{"formula": "AlSbI6", "sg": "#12", "xc": "r²SCAN+rVV10", "m_h* (20° from c) [m₀]": 2.0, "hole effective mass along b [m₀]": 3.2, "hole effective mass at 20° from the a* axis [m₀]": 5.3}
{"formula": "Cs2Ge3Br8", "sg": "C2/m", "xc": "r²SCAN+rVV10", "hole effective mass along b [m₀]": 2.5, "effective hole mass 28° away from the [101] direction [m₀]": 6.9, "effective hole mass 17° away from the [10−1] direction [m₀]": 48}
{"formula": "SnNb3(PO4)6", "sg": "R3", "xc": "r²SCAN", "hole effective mass m_h* in the (001) plane [m₀]": 16, "hole effective mass along [001] [m₀]": 7.4}
{"formula": "Ga3Cr4Sc2N3", "sg": "#15", "xc": "r²SCAN", "effective hole mass 25° away from the [101] direction [m₀]": 0.73, "hole effective mass along b [m₀]": 0.75, "effective hole mass 2° away from the [10−1] direction [m₀]": 1.4}
{"formula": "CrBa2Cl6", "sg": "#14", "xc": "r²SCAN+U+rVV10", "hole band mass in a direction inclined at 18° to [100] [m₀]": 27, "hole effective mass along b [m₀]": 34, "m* of holes at 18° from the normal to (001) [m₀]": 46}
{"formula": "C6H9N5Pd", "sg": "#2", "xc": "r²SCAN+rVV10", "hole mass along the a-axis [m₀]": 1.6}
{"formula": "Cu3OF5", "sg": "#7", "xc": "r²SCAN", "hole effective mass along b [m₀]": 7.1, "hole band mass in a direction inclined at 4° to [100] [m₀]": 10, "m* of holes at 4° from the normal to (001) [m₀]": 32}
{"formula": "Rh3Ba2O8", "sg": "#12", "xc": "r²SCAN", "m_h* (10° from c) [m₀]": 3.6, "hole effective mass along b [m₀]": 4.3, "hole effective mass at 10° from the a* axis [m₀]": 9.3}
{"formula": "GeSiSe3", "sg": "C2/m", "xc": "r²SCAN+rVV10", "hole effective mass along b [m₀]": 0.33, "hole effective mass at 5° from the a* axis [m₀]": 3.9, "m_h* (5° from c) [m₀]": 13}
{"formula": "MnFr2Br4", "sg": "#11", "xc": "r²SCAN+U+rVV10", "hole effective mass along b [m₀]": 1.6, "m_h* along [10−1] [m₀]": 18, "effective hole mass 20° away from the [101] direction [m₀]": 29}
{"formula": "C11H10Cl2N2O4", "sg": "P-1", "xc": "r²SCAN+rVV10", "effective hole mass 21° away from the [101] direction [m₀]": 4.9, "effective hole mass 19° away from the [11−1] direction [m₀]": 25, "effective hole mass 17° away from the [1−1−1] direction [m₀]": 48}
{"formula": "NaSbS2O8", "sg": "#12", "xc": "r²SCAN", "hole effective mass along b [m₀]": 1.0, "hole mass along the a-axis [m₀]": 4.1}